crystal	system	theory	remark	core-level Pd 3d5/2 binding energy (from the Fermi level, calibrated to one measured line) [eV]	core-level Pd 3d5/2 binding-energy shift (relative to the substrate's own line) [eV]
clean Pd(111)	surface Pd atom (bonded to 9 Pd, and to Al of the adsorbate; level with the adsorbate-free surface's top heavy atom; one of 3 alike) beside reacted AlEt3 (split into C2H5Al (on Pd) and 2 × C2H5 (on Pd)), areal coverage of 0.95 per square nanometer	PBEsol ΔSCF on r2SCAN+rVV10 geometries	its lab check passed, but had no case like this; other products may be lower	335.36	0.28